Calculated properties

With DFT-HSE06, we obtain for KAlSe2 (space group R-3m) a theoretical band gap of 2.71 eV.

With DFT-r2SCAN, we obtain for NiCu2 (space group I4/mmm) a formation energy of 0.04 eV per atom.

With DFT-PBEsol, we obtain for tetragonal Na3H2At (space group I4/mmm, tetragonal) (biaxially strained by +2% in the (001) plane) a static dielectric constant of 11.2.

Calculations on tetragonal tantalum phosphide (TaP) (space group I41md, tetragonal) (-3.6% [001] uniaxial strain, lateral dimensions fixed) with vdW-DF2 yield a lowest optical phonon at the zone centre (negative if imaginary) of 132.1 cm⁻¹.